| Compound | Space group | Method | Electron band mass [m_e] |
|---|---|---|---|
| AlNSeBr3 | P2_1/c | r2SCAN+rVV10 | 8.50 |